First-principles data

CH3* on TiSi2(131) (C54 phase, Si/Ti termination, cell with a < b < c); RPBE//rev-vdW-DF2 (remark: the same calculation in rev-vdW-DF2 missed its lab check); E_ads (negative if bound): -1.80 eV; E_f (vs. CH4(g), H2(g)): 0.57 eV
SiClF2* dissociation to SiClF* and F* on NiSi(010) with mixed Ni/Si termination (indexed with b < a < c); harmonic transition-state theory on RPBE//rev-vdW-DF2; log10(k_1/s⁻¹), forward step, T = 200 °C: 8.3; log10(k_1/s⁻¹), forward step, T = 300 °C: 9.1; log10(k_1/s⁻¹), forward step, T = 400 °C: 9.7; log₁₀(k_−1/s⁻¹), reverse step, per site with θ = 1 for each reacting adsorbate, T = 300 °C: 5.4
clean Si(001)-2×1 (4-dimer supercell), reaction Si2H6(g) → SiH3* + SiH3* (dissociative adsorption; the two halves go to facing atoms of two dimer rows) at whichever two nearby dimer atoms give the lowest path (bare Si and bare Si), cell cross-section 1.18 nm² parallel to the surface; transition-state theory on r2SCAN+rVV10 (remark: this method missed its lab check on barriers; a spin crossing wasn't calculated; a state with two lone dangling bonds may have a lower, spin-polarized form); log rate (base 10, s⁻¹ per free site) with the gas at 1 Torr as the initial state, at 400 °C: 2.3; log rate (base 10, s⁻¹ per free site) with the gas at 1 Torr as the initial state, at 600 °C: 2.3; log rate (base 10, s⁻¹ per free site) with the gas at 1 Torr as the initial state, at 800 °C: 2.3; log rate (base 10, s⁻¹ per free site) with the gas at 1 Torr as the initial state, at 1000 °C: 2.4; base-10 logarithm of the rate constant (s⁻¹) at 400 °C, with the adsorbed state as the initial state: 8.8; base-10 logarithm of the rate constant (s⁻¹) at 600 °C, with the adsorbed state as the initial state: 9.6
Ti-substituted Pca2₁ Hf0.5Zr0.5O2, 6.25% of cation sites, (111) film, -2% biaxial strain, one Hf15Zr15Ti2O64 SQS, lowest-barrier unconstrained switching path found, 32 f.u.; HSE06 on r2SCAN+rVV10 geometries; theoretical bandgap energy (at the transition state): 4.79 eV
interstitial H near the a-HfO2/a-InGaZnO4 interface, 5.8 Å into the amorphous InGaZnO4 from interface 2, bonded to 1 O at charge +1, bonded to 1 O at charge -1, Fermi level at the VBM of amorphous InGaZnO4, against H2 molecules; HSE06 (remark: one site in one model; not checked against measurements); formation energy, charge state +1: -3.45 eV
a shorted capacitor of wurtzite GaN (0001) between Mo(110) electrodes, 8 cation planes thick, bcc Mo strained to fit the film, abrupt single-domain model; RPBE on r2SCAN+rVV10 geometries (remark: not checked against measurements; a band edge is near the Fermi level in r2SCAN+rVV10, so carriers may spill into the film); electric field across the film thickness (negative when opposing the polarisation): 5.9 MV/cm
HCl adsorbed on the clean anatase TiO2(001) surface, molecularly adsorbed at 0.78 per nm²; r2SCAN+rVV10 (remark: not checked against measurements; the real surface's reconstruction is left out; at best metastable, as a reacted form is lower in r2SCAN+rVV10; a bond of the surface opens); adsorption energy E_ads (negative = exothermic): -0.43 eV
bare Si(100), with buckled dimers (p(2×2)) versus amorphous HfO2 with 6.7 OH per nm², initial uptake of (tert-butyl)phosphine with no inhibitor, precursor at 10 Pa; transition-state theory on HSE06-D3(BJ)//r2SCAN+rVV10 (no better than guessing on published processes) (remark: r2SCAN+rVV10 missed its lab check on sticking probabilities; first steps on ideal surfaces, not a film's selectivity; one patch of a glass that a learned potential made; the limits are for a further step that takes 1 s or no time; this approach missed its lab check on selectivity; uptake on bare Si may be too low); decadic logarithm of the rate of uptake on adsorbate-free Si normalised to that on HfO2 (lower bound, 400 °C): 3.7; decadic logarithm of the rate of uptake on adsorbate-free Si normalised to that on HfO2 (lower bound, 500 °C): 1.8; decadic logarithm of the rate of uptake on adsorbate-free Si normalised to that on HfO2 (lower bound, 600 °C): 0.6; upper bound on log₁₀[r_uptake(bare Si)/r_uptake(HfO2)] at T = 400 °C: 12.9; upper bound on log₁₀[r_uptake(bare Si)/r_uptake(HfO2)] at T = 500 °C: 12.1; upper bound on log₁₀[r_uptake(bare Si)/r_uptake(HfO2)] at T = 600 °C: 11.3
amorphous phase of InGaZnO4 (270 K/ps quench), Zn atom (bonded to 4 O; 3.15 Å from the defect) at an O vacancy (charge +2; the missing O was bonded to 2 In and 2 Zn; nearest metals In at 2.4 Å, Zn at 2.4 Å, In at 2.4 Å, Zn at 2.5 Å and Zn at 3.2 Å); HSE06 on r2SCAN geometries (remark: such values missed their lab check; a learned potential made the glass); ⁶⁷Zn NMR quadrupolar coupling parameter C_Q: 13.8 MHz
the reaction 2 Ru(Me-amd)2(CO)2(g) + 9 SiH2Cl2(g) → Ru2Si3(s) + 6 SiHCl3(g) + 4 CH3NCCH2(g) + 4 HCN(g) + 4 CO(g) + 12 H2(g), Me-amd: N,N'-dimethylacetamidinate; RPBE//rev-vdW-DF2 (remark: this method missed its lab check, putting depositions too far uphill); electronic energy change of the reaction, ΔE: 11.66 eV; reaction Gibbs energy at 200 °C with all gaseous species at partial pressures of 1 bar: -2.83 eV; reaction Gibbs energy at 300 °C with all gaseous species at partial pressures of 1 bar: -5.35 eV; reaction Gibbs energy at 400 °C with all gaseous species at partial pressures of 1 bar: -7.88 eV
organosilicate glass (SiCOH) with one methyl group to three Si (modelled as Si30C10O55H30), one HCl molecule; r2SCAN+rVV10 (remark: not checked against measurements; the glass is a bond-switching model); solution energy E_sol at the lowest-energy site (gas-phase reference, negative = bound, median over 5 simulation cells): -0.45 eV; ΔE_sol with ZPE (most stable site, relative to the free gas, < 0 if bound, median of 5 cells): -0.40 eV
a-In–Ga–Zn–O with cation ratio In:Ga:Zn = 2:1:2, O atom (bonded to 1 In and 3 Zn; 3.74 Å from the defect) at interstitial H (charge -1; as a hydroxyl; nearest metals Zn at 2.4 Å, Zn at 2.4 Å, Zn at 2.6 Å, In at 2.9 Å and In at 3.0 Å); r²SCAN (remark: such values missed their lab check; a learned potential made the glass; it may ionize in a larger cell; metals trap two of the electrons, and in HSE06 such forms are almost never as stable as charge +1; includes a lasting rearrangement of the glass); oxygen-17 quadrupolar coupling C_Q: -2.34 MHz; η (EFG): 0.74
the gas-phase dissociation SF2Cl → SF2 + Cl; ωB97M-V//ωB97X-D3(BJ) (remark: not checked against measurements); bond dissociation energy D_0: 1.06 eV
amorphous Ga-Zn-O with Ga:Zn = 2:1, O vacancy (charge +1; the missing O was bonded to 2 Ga and 2 Zn; nearest metals Ga at 1.8 Å, Zn at 2.1 Å, Ga at 2.4 Å, Zn at 2.5 Å and Ga at 3.4 Å); r²SCAN (remark: not checked against measurements; a learned potential made the glass; this form is never the stable one in HSE06); standard deviation σ of the entire In, Ga and H hyperfine pattern in ESR: 121.5 mT; standard deviation of the full EPR spectrum due to In, Ga and H hyperfine splittings excluding the largest-contributing nucleus: 3.3 mT; normalized participation ratio of the spin density (~170-atom cell): 0.026
aluminum- and tantalum-doped TiO2 anatase (1 Al and 1 Ta in place of titanium in 8 formula units), lowest-energy config. found, stress = 0, SG P-42m, ideal anatase axes, a ≤ b, single domain, const. strain, T = 0 K; PBEsol (remark: the same calculation in r2SCAN+rVV10 missed its lab check); orientationally averaged static dielectric constant: 39.5; static relative permittivity along the a axis: 47.2; static dielectric tensor component ε_bb: 47.2; static ε_r along c: 24.0
gaseous Al(O)Me, name: methyloxoaluminium; ωB97M-V//ωB97X-D3(BJ) (remark: not checked against measurements); VIE: 9.43 eV; ionization energy (adiabatic): 9.16 eV; vertical electron affinity: 0.21 eV; AEA: 0.74 eV; vertical detachment energy of the anion: 1.41 eV
RuF* + H* → Ru* + HF* on Ru(0001); harmonic transition-state theory on rev-vdW-DF2 (remark: this method missed its lab check on barriers; the saddle is only one stage's, and another may be higher; DFT didn't follow the whole path); common logarithm of the rate constant of the forward reaction in s⁻¹ per site, at 200 °C and unit coverages: -2.8; common logarithm of the rate constant of the forward reaction in s⁻¹ per site, at 300 °C and unit coverages: 0.1; common logarithm of the rate constant of the forward reaction in s⁻¹ per site, at 400 °C and unit coverages: 2.1; log₁₀(k_−1/s⁻¹), reverse step, per site with θ = 1 for each reacting adsorbate, T = 300 °C: 12.5
post-reaction complex of the silylation Al(CH3)2Cl + Si2H6 → Al(SiH3)(CH3)Cl + SiH3CH3 in the gas phase, singlet state; ωB97X-D3(BJ); separation of the silicon and carbon atoms between which the reaction forms a bond: 1.85 angstrom; MBO of the Si–C bond that forms in the reaction: 1.15
amorphous In-Ga-Zn oxide (In:Ga:Zn = 1:3:6), O atom (bonded to 1 In, 1 Ga and 2 Zn at 1.86 to 2.36 Å), defect-free, quenched sample 4; r2SCAN with semicore states (remark: such values missed their lab check; a learned potential made the glass; the sign means little, as η is near 1); oxygen-17 quadrupolar coupling C_Q: 1.80 MHz
trilayer of hcp Ru(0001), an N-terminated B1 TiN(111) film 15 atomic planes thick, and hcp Ru(0001), listed bottom to top, layers given from bottom to top, coincidence supercell of 9:7:9 surface cells, strain ≤ 1.6%, close-packed directions rotated by 19° then 19° from one crystal to the next; PBEsol + Landauer transport (remark: the same calculation in r2SCAN missed its lab check on sharp joins of pure metals; an idealized interface); ASR (area-specific resistance): 2.05 fΩ m²; ⟨R⟩, average electron reflection probability: 77.7 %; specific Landauer conductance (per unit area): 0.3793 ×10¹⁵ S/m²
WHCl4⁺ + Cl + 2e⁻ channel in electron ionization of gaseous WHCl5; B2GP-PLYP-D3(BJ)//ωB97X-D3(BJ) (remark: not checked against measurements); thermodynamic threshold energy at 0 K: 10.32 eV
amorphous In-Ga-Zn oxide (In:Ga:Zn = 1:3:2), O atom (neighbours Ga at 1.83 Å (which has 4 O), Ga at 1.88 Å (3 O), Ga at 1.90 Å (4 O); 3.08 Å from the defect) at an O vacancy holding one H (charge 0; as H on metal; the missing O was bonded to 3 Ga; nearest metals Ga at 1.9 Å, Ga at 1.9 Å, Ga at 2.0 Å, Ga at 3.3 Å and Ga at 3.3 Å); r²SCAN (remark: a learned potential made the glass; it may ionize in a larger cell; this form is never the stable one in HSE06); site-projected s spin magnetisation (PAW sphere): 0.009 electrons; p-projected spin density integrated over the atomic PAW sphere: 0.038 electrons
Hf-doped BaTiO3 perovskite (2 Hf replacing Ti per 8 f.u.), SG Cm, 1 SQS, stress = 0, pseudocubic a ≤ b ≤ c; PBEsol (remark: the same calculation in PBEsol on the r2SCAN+rVV10 structure missed its lab check); clamped-ion permittivity ε_∞,a: 5.59; optical dielectric constant along the b axis: 5.59; high-frequency relative permittivity parallel to the c axis: 5.29
antipolar Pbca phase of ZrO2 with 6.25% of the cations replaced by Y, another 3.12% by Ge and 1.56% of the O atoms removed for charge compensation, zero pressure, one Zr29Y2GeO63 SQS; LDA (remark: not checked against measurements); shortest cell edge in the pseudocubic setting: 5.007 angstrom; b_pc (a_pc ≤ b_pc ≤ c_pc): 5.030 angstrom; longest edge of the pseudocubic cell: 5.213 angstrom
6-atom iridium nucleus on the clean RuAl(110) surface, most stable configuration found, no reaction with the surface; RPBE (remark: the same calculation in r2SCAN+rVV10 missed its lab check; a larger cell may hold a lower, longer shape); cluster binding energy per atom vs. separated adatoms on the surface (positive = bound): 0.65 eV; E_detach (one atom to an isolated adatom): 1.13 eV; ΔE per atom relative to bulk metal: 0.57 eV; per-atom atomization energy of the supported cluster, to free atoms and the bare surface: 5.96 eV; fragmentation energy into adsorbed clusters of 4 and 2 atoms: 1.19 eV; fragmentation energy into adsorbed clusters of 3 and 3 atoms: 1.36 eV
SiMe2(NMe2)2 adsorbed on bare Cu2O(111), molecularly adsorbed at 0.81 per nm²; r2SCAN+rVV10 (remark: the surface is metastable, as it has a lower form); deformation energy of the surface: 0.57 eV; adsorbate distortion energy: 0.55 eV; adsorbate-surface interaction energy relative to the deformed fragments: -3.03 eV; adsorption energy contribution from nonlocal vdW correlation: -0.67 eV
Ga2O3 in the amorphous state, Ga atom (with a share of the trapped electrons; neighbours O at 1.84, 1.89 and 1.93 Å; nearest metal Ga at 2.49 Å; 1.61 Å from the defect) at an O vacancy (charge 0; the missing O was bonded to 3 Ga; nearest metals Ga at 1.6 Å, Ga at 1.6 Å, Ga at 3.0 Å, Ga at 3.1 Å and Ga at 3.8 Å); r²SCAN (remark: such values missed their lab check; a learned potential made the glass); quadrupole interaction constant C_Q of the ⁷¹Ga nucleus: 17.7 MHz; η (EFG): 0.73
free pair of neutral arsenic and xenon atoms, lowest-energy spin-unrestricted solution found; scalar-relativistic PBE0 (remark: unlike r2SCAN's); number of spin-up minus spin-down electrons with the atoms 0.5 Å apart: 3; number of spin-up minus spin-down electrons with the atoms 2.6 Å apart: 1
hydroxylated α-quartz SiO2(0001) with 9.7 geminal silanols per nm², etch step (*O)2Si(OH)2 + HCl(g) → (*O)2SiCl(OH) + H2O(g) (HCl replacing OH), simulation cell with a 1.44 nm² cross-section parallel to the surface; RPBE//r2SCAN+rVV10 (remark: r2SCAN+rVV10 missed its lab check on barriers; the saddle may be that of another motion); intrinsic activation energy (relative to the adsorbed reactant): 1.30 eV; E_TS relative to the separated reactants: 1.28 eV; reverse barrier from the adsorbed products: 1.03 eV
HfO2 (polar orthorhombic, Pca2_1) co-doped with Al on 3.12% and Gd on 3.12% of cation sites, with charge-compensating vacancies on 1.56% of the O sublattice, fully relaxed, one Hf30AlGdO63 special quasirandom structure (SQS), single-domain, x_1 along the long axis and x_3 along P, with P referenced to fluorite; LDA (remark: not checked against measurements); stress-form piezoelectric constant (e33): -1.52 C/m2; stress-form piezoelectric constant (e31): -1.37 C/m2; stress-form piezoelectric constant (e32): -1.36 C/m2; stress-form piezoelectric constant (e15): -0.13 C/m2; stress-form piezoelectric constant (e24): 0.76 C/m2
amorphous Si3N4 surface with 4.3 NH2 nm⁻² and 4.3 NH nm⁻², methoxo(methyl)bis(methylcyclopentadienyl)hafnium adsorbed, cell footprint 1.16 nm²; r2SCAN+rVV10 (remark: one patch of a glass that a learned potential made; the slab has a lower form); difference in cell dipole moment, after minus before adsorption (positive if its positive end points outward): 0.18 e Å; ΔZPE for adsorption: 0.05 eV; harmonic entropy change of adsorption, ΔS_ads(250 °C, 1 bar): -227 J/(mol K)
nitrogen vacancy near the Al2O3/Al0.25Ga0.75N(0001) interface, 1.5 Å into Al0.25Ga0.75N from interface 1, Ga face (0001) of Al0.25Ga0.75N against Al2O3, site bonded to 1 Al + 3 Ga; r²SCAN (remark: one site in one model; shallow levels aren't counted; the defect moves or rebonds away from this site); stable charge state q at E_F = E_V (Al0.25Ga0.75N): 3 e; stable charge q at the Al0.25Ga0.75N conduction-band edge Fermi level position: 1 e